Compound, Case, Functional, "Distance from the Sb atom to its nearest neighbour, Cd (charge 0) [Å]", Displacement of the Sb atom from the lattice site (charge 0) [Å]
cubic cadmium(II) telluride, Sb substituting for Te, HSE06, 2.75, 0.03